Calculated properties

Calculations on La4Se3Sn (I4/mmm) with OFR2 yield a heat of formation of -1.9 eV per atom.
With GAM, we obtain for Al3Sc2Zn (Pmm2) a heat of formation of -0.3 eV per atom.
With WC, we obtain for BrMgNSr (R-3m) (remark: doubtful: it includes the strain energy of another functional's geometry) a heat of formation of -1.2 eV per atom.
Calculations on Al3AsInP3 (P3m1) with r²SCAN+D3(BJ) yield a heat of formation of -0.6 eV per atom.
With PBEsol, we obtain for BaGeNiSn2 (I4mm) a heat of formation of -0.5 eV per atom.
With PET-MAD-S 1.6 (machine-learned potential), we obtain for AlTiZr2 (I4/mmm) a heat of formation of -0.2 eV per atom.
With PET-OMAD-S+D3(BJ) (machine-learned potential), we obtain for HgGa2Se4 (P-42m) a heat of formation of -0.4 eV per atom.
Calculations on AlAsGa3Sb3 (Pmm2) with vdW-DF3-opt2 yield a heat of formation of -0.2 eV per atom.
With LDA, we obtain for YGaOSe2 (P4/nmm) a heat of formation of -1.9 eV per atom.
Calculations on BaSSe2 (P-421m) with PBEsol+D3 yield a heat of formation of -1.1 eV per atom.
With PET-MAD-S 1.6 (machine-learned potential), we obtain for BaCu2S4Si (I-42m) a heat of formation of -1.1 eV per atom.
Calculations on AlAs4In4Sb (R3m) with PBEsol yield a heat of formation of -0.2 eV per atom.